Simulation summary

formula  symmetry  system  theory  remark  result
Ta9Mo  C2/m  -  hybrid DFT (HSE06)  -  E$_{f}$ -0.04 eV per atom
Hf2TaNbO8  Cmm2  (100) surface, 10.2 Å film  DFT (r2SCAN)  doubtful: a label or description may not fit the structure that was computed  workfunction 3.90 eV
Zr$_{3}$NbS$_{8}$  R-3m  -  DFT (r2SCAN)  -  density of electronic states g(E) within roughly 0.4 eV on either side of the Fermi level 0.333 states/eV per atom
CaRhSiN  P4/nmm  (100) surface, 5.8 Å film  r2SCAN+D3(BJ)  -  surface formation energy 1.80 J m⁻²
Zr$_{2}$TaSi$_{2}$  P4/mbm  -  hybrid DFT (HSE06)  -  E$_{f}$ -0.95 eV per atom
Ca$_{2}$Pd$_{3}$RhGe$_{2}$P$_{2}$  C2  -  DFT (PBEsol)  -  density of electronic states g(E) within roughly 0.4 eV on either side of the Fermi level 0.538 states/eV per atom; excess enthalpy over a mechanical mixture of I4mm CaRh$_{2}$GeP and I4mm CaPd$_{2}$GeP 20.07 meV/atom
CdZn$_{3}$S$_{3}$Te  P3m1  neutral Zn vacancy defect (Vac$_\text{Zn}$) (site 4 of 6), 48-atom supercell  DFT (r2SCAN)  -  average displacement of first-nearest-neighbor atoms away from the defect site 0.064 Å; largest atomic shift in the host crystal 0.163 Å
HgBiAs  P3m1  (11-20) facet, 8.2 Å thick film  hybrid DFT (HSE06)  -  calculated minimum direct energy gap 1.118 eV
PdNi5  P-62m  (10-10) surface, 11.3 Å film  hybrid DFT (HSE06)  doubtful: it includes the strain energy of another functional's geometry  surface formation energy 1.50 J m⁻²
KTlO$_{2}$  R-3m  (11-20) facet, 3.4 Å thick film  DFT (PBEsol)  -  electron affinity 3.00 eV
WFePt$_{2}$  P4/mmm  (110) facet, 7.7 Å thick film  MS-PBEl  -  magnetization M 0.84 Bohr magnetons per atom
Mo$_{6}$CoRh  Pm-3  -  DFT (r2SCAN)  -  density ρ 10.27 g/cm3; mean nearest-neighbour distance 2.510 Å; a 4.923 Å; average bond length from Rh to its 12 closest atoms 2.759 Å; average bond length from Co to its 12 closest atoms 2.745 Å
CaAuZn3  Cmcm  -  DFT-LDA  doubtful: it includes the strain energy of another functional's geometry  E$_{f}$ -0.31 eV per atom
V4AgTe8  F-43m  (001) surface, 10.9 Å film  DFT-LDA  doubtful: it includes the strain energy of another functional's geometry  surface formation energy 0.52 J m⁻²
Au$_{5}$CuBi$_{4}$  I4  -  MACE-MPA-0 (machine-learned potential)  without LO-TO splitting  top zone-centre optical mode 147 cm-1
Mn$_{4}$Co$_{3}$Ni  P4/mmm  (110) facet, 4.0 Å thick film  PBEsol+SOC  doubtful: it includes the strain energy of another functional's geometry  surface formation energy 2.81 J m⁻²